Crystal & Symmetry & System & experiment & Functional & Remark & Result \\
\hline
ScCo₄Sn₂Ge₄ & I4̄2m & (001) slab, t_film = 4.1 Å & - & HSE & - & near-Fermi-level density of states (DOS, window half-width ≈ 0.2 eV) 0.465 states/eV per atom \\
Ti₂CAs & R3̄m & - & - & GGA-PBEsol & without LO-TO splitting & maximum zone-center phonon frequency (no LO-TO splitting) 597 cm^-1 \\
Zr₂PtGa₂ & P4/mbm & vanadium substituting for zirconium, sublattice concentration 1/12 & - & HSE & doubtful & total magnetization of the cell 1.454 μ_B \\
Fe₂Pd₅ & C2/c & (001) slab, t_film = 7.0 Å & - & GGA-PBEsol & doubtful: the result may have an error that comes from the set-up or the analysis & largest on-site spin moment 3.283 μ_B \\
HfNb2Si2C5 & Cm & Y substituting for Nb (site 1 of 2), 1 in 6 & - & HSE & doubtful: the average over energy may be far from the value at the Fermi level itself, and can even change the other way & near-Fermi-level density of states (DOS, window half-width ≈ 0.4 eV) 0.256 states/eV per atom \\
Pt₄NiCu₁₁ & Fmmm & gold substituting for copper (AuCu) (site 5 of 5), sublattice concentration 1/22 & - & GGA-PBEsol & - & ΔE_sub 0.28 eV \\
FrRbK2Cl4 & P2/m & - & - & GGA-PBEsol & - & mean atomic volume 34.8 Å³/atom \\
CaMgNiGe2 & I-4m2 & Sc substituting for Ca, 1 in 5 & - & HSE & - & near-Fermi-level density of states (DOS, window half-width ≈ 0.4 eV) 0.254 states/eV per atom \\
CaPtSn & P-62m & (10-10) surface, 12.7 Å film & - & r2SCAN+SOC & - & near-Fermi-level density of states (DOS, window half-width ≈ 0.2 eV) 0.476 states/eV per atom \\
CdB₂GeO₆ & R3̄ & beryllium substituting for boron (BeB), sublattice concentration 1/8 & - & DD-PBE0 & - & calculated width of the largest electronic gap close to E_F 4.570 eV; calculated E_LUMO − E_HOMO 1.617 eV; total magnetization of the cell 1 μ_B; largest on-site spin moment 0.258 μ_B \\
Ti₃VCN₃ & R3m & (112̄0) slab, t_film = 5.9 Å & - & GGA-PBEsol & - & surface energy σ 3.07 J/m² \\
Sn₂Ge₃Si₇ & Cm & aluminum substituting for germanium (AlGe) (next to 2 Ge and 2 Si), sublattice concentration 1/9 & - & optB86b-vdW & doubtful: it includes the strain energy of another functional's geometry & ΔE_sub 0.23 eV \\
BaSrTiS₄ & I4mm & - & - & GGA-PBEsol & - & mean atomic volume 23.7 Å³/atom \\
LaYIn₆ & P6̄m2 & neutral yttrium antisite on the indium site (YIn) (site 2 of 2), relative to the pure elements, supercell of 24 atoms & - & MACE-MPA-0 (machine-learned potential) & - & formation energy E_f 0.09 eV \\
Pt₁₁In₅ & P2/m & neutral missing platinum atom (VPt) (site 3 of 7), 32-site supercell & - & HSE12s & - & near-Fermi-level density of states (DOS, window half-width ≈ 0.4 eV) 0.311 states/eV per atom \\
CaPdRhGeP & C2 & - & - & r²SCAN & - & mean atomic volume 17.2 Å³/atom \\
Ti3AlC & R-3m & S substituting for C, 1 in 7 & - & SG4 & - & near-Fermi-level density of states (DOS, window half-width ≈ 0.4 eV) 0.813 states/eV per atom \\
MgAg₄Al₂ & R3̄m & - & - & v2-sregTM & - & near-Fermi-level density of states (DOS, window half-width ≈ 0.2 eV) 0.279 states/eV per atom \\
ordered Sr₀.₅Ca₀.₅Si₂ & I4̄m2 & - & - & DFT-LDA & - & near-Fermi-level density of states (DOS, window half-width ≈ 0.2 eV) 0.276 states/eV per atom \\
Cd2SnO4 & Pbam & - & - & DFT-LDA & - & calculated width of the largest electronic gap close to E_F 0.586 eV; calculated E_LUMO − E_HOMO 0.586 eV \\
CrPt6Sb & P4/mmm & neutral Cr-on-Sb antisite, 32-atom cell, from the pure elements & - & PET-OMat-S (machine-learned potential) & - & formation energy E_f -0.41 eV \\
stishovite (silicon dioxide) & P4₂/mnm & (110) slab, t_film = 8.9 Å & SiO2 (amorphous): mean surface energy 0.259 J/m² (296 K, surface enthalpy, dried precipitated silica gel, heat of solution calorimetry) & HSE & - & surface energy σ 1.38 J/m² \\
Mg₂Pd & I4/mcm & (101) slab, t_film = 10.5 Å & - & DFT-LDA & - & vacuum work function 4.01 eV \\
ordered Ga₀.₄Al₀.₆P₀.₂As₀.₈ & R3m & neutral aluminum antisite on the phosphorus site (AlP), relative to the pure elements, supercell of 70 atoms & - & GGA-PBEsol & - & formation energy E_f 2.93 eV \\